With HSE06, we obtain for Pt1 Zn3 [#123] (remark: without LO-TO splitting) a top zone-centre optical mode of 179 cm^-1. Calculations on Al1 Li2 Se4 Tl1 [#82] (biaxially strained by -1% in the (001) plane) with r2SCAN (remark: without LO-TO splitting) yield a top zone-centre optical mode of 371 cm^-1. Calculations on Ca1 S1 Se1 Sr1 [#160] with PBEsol (remark: without LO-TO splitting) yield a top zone-centre optical mode of 234 cm^-1. With r2SCAN, we obtain for TiMoVCrC2 [P4mm] (remark: without LO-TO splitting) a top zone-centre optical mode of 716 cm^-1. Calculations on RbScCdBr6 [P312] with r2SCAN (remark: without LO-TO splitting) yield a top zone-centre optical mode of 251 cm^-1. Calculations on monoclinic Ag2CO3 (biaxially strained by -1.5% in the (010) plane) with HSE06 (remark: doubtful: it relaxed to a cell whose proportions differ from the given one's by over 8%; without LO-TO splitting) yield a top zone-centre optical mode of 1562 cm^-1. With PET-MAD-S 1.6 (machine-learned potential), we obtain for Al1 Pt1 V6 [#200] (remark: without LO-TO splitting) a top zone-centre optical mode of 357 cm^-1. With PBEsol, we obtain for Cd4 Mg1 S4 Se1 [#160] (biaxially strained by +1.6% in the (11-20) plane) (remark: without LO-TO splitting) a top zone-centre optical mode of 350 cm^-1. With r2SCAN, we obtain for Au1 F6 Ru1 [#148] (remark: not the ground state; without LO-TO splitting) a top zone-centre optical mode of 599 cm^-1. With HSE06, we obtain for Al4 N3 P1 [#8] (under +2.25% shear between [010] and [100]) (remark: without LO-TO splitting) a top zone-centre optical mode of 666 cm^-1. With PBEsol, we obtain for La4Ag3Zn [P4/mmm] (at 2 GPa) (remark: without LO-TO splitting) a top zone-centre optical mode of 126 cm^-1. Calculations on BaLa2SnO6 [R3] (-1.5% uniaxial strain along [0001]) with PBEsol (remark: without LO-TO splitting) yield a top zone-centre optical mode of 557 cm^-1.